Simulation summary

Crystal	Symmetry	System	Method	Remark	Surface energy [J/m2]
La₂NiAu₂(010) slab	C2/m	thickness t = 4.0 Å	AM05	doubtful: it includes the strain energy of another functional's geometry	1.29
Sc4ZrRh5	P4/mmm	(110) surface, 6.8 Å film	optB88-vdW	doubtful: it includes the strain energy of another functional's geometry	1.78
InGa2AlS6	C2/c	(001) surface, 12.4 Å film	PBEsol	-	0.47
Mg4Cu5Zn	P4/mmm	(110) surface, 6.5 Å film	HSEsol	doubtful: it includes the strain energy of another functional's geometry	1.14
Ca₂AuGa(010) slab	Amm2	thickness t = 4.1 Å	LDA	doubtful: it includes the strain energy of another functional's geometry	0.83
Mg₂Ir₂Si(100) slab	P4/mbm	thickness t = 9.1 Å	r²SCAN	-	1.94
ordered Ta₀.₅Nb₀.₅W₀.₅Mo₁.₅(100) slab	P2₁/m	thickness t = 13.5 Å	r²SCAN	-	3.00
YGe₂NbO₆(010) slab	Amm2	thickness t = 9.3 Å	r²SCAN	-	0.63
BaPdCuGa₂(110) slab	P4/nmm	thickness t = 8.7 Å	PET-OMat-S (machine-learned potential)	-	0.65
Zr₂Ge(100) slab	I4/mmm	thickness t = 5.8 Å	r2SCAN+rVV10	-	2.07
Ga₂BN₃(100) slab	Imm2	thickness t = 7.4 Å	PBEsol	-	1.59
KAs(001) slab	P2₁2₁2₁	thickness t = 17.3 Å	r²SCAN	-	0.23